r2SCAN gives Gd2GeO5 (Pnma) (at 600 K) an a-axis lattice thermal conductivity of 2.9 W/m-K, a b-axis lattice thermal conductivity of 4.6 W/m-K and a κ_lat (c axis) of 2.6 W/m-K.
r2SCAN+U gives MnFe2F6 (P42/mnm) (at 300 K) an a-axis lattice thermal conductivity of 6.2 W/m-K, a b-axis lattice thermal conductivity of 6.2 W/m-K and a κ_lat (c axis) of 8.3 W/m-K.
r2SCAN+U predicts that Mn1 Mo1 O6 Ta1 (P4_2nm) (at 600 K) has a phononic part of the thermal conductivity of 2.6 W/m-K, a κ_lat without phonon-isotope scattering of 2.6 W/m-K, a lattice thermal conductivity at a grain size of 100 nm of 2.3 W/m-K, a lattice thermal diffusivity (D_lat) of 0.78 mm²/s, a volumetric heat capacity at constant volume of 3.32 MJ/(m³ K) and an anharmonic linewidth/frequency (heat-capacity-weighted, %) of 6.9.
r2SCAN+rVV10 predicts that Bi2 Mg1 Na2 Sr1 (Pmc2_1) (at 300 K) has a phononic part of the thermal conductivity of 0.85 W/m-K, a κ_lat without phonon-isotope scattering of 0.86 W/m-K, a lattice thermal conductivity at a grain size of 100 nm of 0.64 W/m-K, a lattice thermal diffusivity (D_lat) of 0.65 mm²/s, a volumetric heat capacity at constant volume of 1.31 MJ/(m³ K) and an anharmonic linewidth/frequency (heat-capacity-weighted, %) of 3.2.